Calculated properties

formula  case  functional  remark  axial ⁹¹Zr hyperfine coupling b (A∥ = a + 2b) [MHz]
monoclinic O₂Zr  ruthenium replacing zirconium, charge -3, spin 1/2, about C1 symmetry, nucleus: Zr with 7 O at 1.98 to 2.30 Å, 3.65 Å from the atom with the most spin  PBEsol on HSE06 geometries  hardly checked against measurements for such a metal; this charge is never the stable one; the isotropic part lacks core polarization  -0.69